First-principles data

| compound | space group | case | method | minimum PBEsol ω<sub>opt</sub> at Γ (< 0 if imaginary) [cm-1] | highest Γ-point phonon frequency without LO-TO splitting (PBEsol) [cm-1] | lowest cell-doubling zone-boundary phonon frequency from PBEsol (imaginary frequencies given as negative) [cm-1] | GGA-PBEsol frequency of the leading phonon instability (negative, 0 if absent) [cm-1] | upper edge of the PBEsol phonon spectrum [cm-1] | PBEsol mean phonon frequency ⟨ω⟩ [cm-1] |
|---|---|---|---|---|---|---|---|---|---|
| Au<sub>2</sub>RbCsI<sub>6</sub> | I-4m2 | element: Rb | PBEsol, harmonic | 16 | 190 | 13 | 0 | 190 | 62 |
| BaInS2Cl | Pmc21 | - | PBEsol, harmonic | 52 | 330 | 31 | 0 | 351 | 158 |